Computed values

r2SCAN with semicore states predicts that an O atom (bonded to 2 In and 1 Zn at 1.92 to 2.12 Å) in amorphous InGaZnO4 (cooled at 270 K/ps) (defect-free, quenched sample 6) (remark: such values missed their lab check; a learned potential made the glass) has a ¹⁷O quadrupole coupling constant (C_Q) of 3.12 MHz.